First-principles data

At the GGA-PBEsol level, the band of the antisymmetric Si-H stretch of SiH3 bonded to Ge (2 modes per cell) at the reacting site after the step SiH3CH3(g) → SiH3* + CH3* (at neighbouring atoms of two dimers in one row (bare Ge and bare Ge)) on otherwise H-covered Si(001)-2×1 (2.4 nm² cell) (remark: the product may have lower forms) shows an average bond length for the stretching mode of 1.500 Å.